{"formula": "CuLu3O6", "sg": "No. 2", "xc": "perturbation theory (r2SCAN+U)", "clamped-ion permittivity ε_∞ used for AMSET transport calculations": 6.1}
{"formula": "InZnAgTe3", "sg": "No. 8", "xc": "perturbation theory (r2SCAN)", "clamped-ion permittivity ε_∞ used for AMSET transport calculations": 9.2}
{"formula": "Ta2Bi2CaO9", "sg": "No. 36", "xc": "perturbation theory (r2SCAN)", "clamped-ion permittivity ε_∞ used for AMSET transport calculations": 5.2}
{"formula": "CuLa3O6", "sg": "No. 10", "xc": "perturbation theory (r2SCAN+U)", "clamped-ion permittivity ε_∞ used for AMSET transport calculations": 5.4}
{"formula": "ZnSrB2O5", "sg": "No. 5", "xc": "perturbation theory (r2SCAN)", "clamped-ion permittivity ε_∞ used for AMSET transport calculations": 2.9}
{"formula": "Sn2Se3", "sg": "No. 62", "case": "temperature: 300, bands: hse06, carriers: electrons, doping: 19", "xc": "perturbation theory (r2SCAN)", "clamped-ion permittivity ε_∞ used for AMSET transport calculations": 11.7}
{"formula": "In4Se3", "sg": "No. 58", "xc": "perturbation theory (r2SCAN)", "clamped-ion permittivity ε_∞ used for AMSET transport calculations": 13.0}
{"formula": "BeSiSb2", "sg": "No. 122", "xc": "perturbation theory (r2SCAN)", "clamped-ion permittivity ε_∞ used for AMSET transport calculations": 12.1}
{"formula": "GaBiSe3", "sg": "No. 11", "xc": "perturbation theory (r2SCAN)", "clamped-ion permittivity ε_∞ used for AMSET transport calculations": 8.5}
{"formula": "ordered CdTe0.5S0.5", "sg": "No. 156", "xc": "perturbation theory (r2SCAN)", "clamped-ion permittivity ε_∞ used for AMSET transport calculations": 6.7}
{"formula": "chalcopyrite SnMgP2", "xc": "perturbation theory (r2SCAN)", "clamped-ion permittivity ε_∞ used for AMSET transport calculations": 8.1}
{"formula": "AuAg3Te2", "sg": "No. 214", "xc": "perturbation theory (r2SCAN)", "clamped-ion permittivity ε_∞ used for AMSET transport calculations": 16.8}
{"formula": "MgZrO3", "sg": "R3c", "xc": "perturbation theory (r2SCAN)", "clamped-ion permittivity ε_∞ used for AMSET transport calculations": 4.0}
{"formula": "InBi3Te6", "sg": "No. 160", "xc": "perturbation theory (r2SCAN)", "clamped-ion permittivity ε_∞ used for AMSET transport calculations": 22.3}
{"formula": "CuMg2AlSe4", "sg": "I-42m", "xc": "perturbation theory (r2SCAN)", "clamped-ion permittivity ε_∞ used for AMSET transport calculations": 5.4}
{"formula": "Ba3Mo2O9", "sg": "R-3c", "xc": "perturbation theory (r2SCAN)", "clamped-ion permittivity ε_∞ used for AMSET transport calculations": 4.1}
{"formula": "CdP4", "sg": "No. 14", "xc": "perturbation theory (r2SCAN)", "clamped-ion permittivity ε_∞ used for AMSET transport calculations": 11.5}
{"formula": "In2ZnGeN4", "sg": "No. 7", "case": "temperature: 600, bands: hse06, carriers: holes, doping: 19", "xc": "perturbation theory (r2SCAN)", "clamped-ion permittivity ε_∞ used for AMSET transport calculations": 6.8}
{"formula": "AgCuCdSiSe4", "sg": "I-4", "xc": "perturbation theory (r2SCAN)", "clamped-ion permittivity ε_∞ used for AMSET transport calculations": 8.1}
{"formula": "Bi4CaO9", "sg": "No. 13", "xc": "perturbation theory (r2SCAN)", "clamped-ion permittivity ε_∞ used for AMSET transport calculations": 5.9}
{"formula": "SnGa2MgN4", "sg": "No. 7", "case": "temperature: 900, bands: hse06, carriers: electrons, doping: 19", "xc": "perturbation theory (r2SCAN)", "clamped-ion permittivity ε_∞ used for AMSET transport calculations": 5.5}
{"formula": "ZnGaON", "sg": "Pmc21", "xc": "perturbation theory (r2SCAN)", "clamped-ion permittivity ε_∞ used for AMSET transport calculations": 5.1}
{"formula": "Zn4CdSe4S", "sg": "No. 82", "case": "temperature: 600, bands: hse06, carriers: electrons, doping: 19", "xc": "perturbation theory (r2SCAN)", "clamped-ion permittivity ε_∞ used for AMSET transport calculations": 6.3}
{"formula": "10H-SiC", "sg": "No. 156", "xc": "perturbation theory (r2SCAN)", "clamped-ion permittivity ε_∞ used for AMSET transport calculations": 6.6}